DFT results

compound, space group, functional, mass per unit volume [g/cm³], crystal binding energy relative to isolated atoms [eV/atom], density of states at the Fermi level [per eV per atom]
monoclinic Li3SrGeN2, No. 11, r²SCAN+rVV10, 3.83, 3.54, 0.07